When intermetallic Ti4TaV3Mn2 (#38) is calculated with BLYP (remark: doubtful: it includes the strain energy of another functional's geometry), the Ti2V2Mn–Ti2Ta2Mn mixing energy (I4/mmm endmembers as reference) is 25.67 meV atom⁻¹.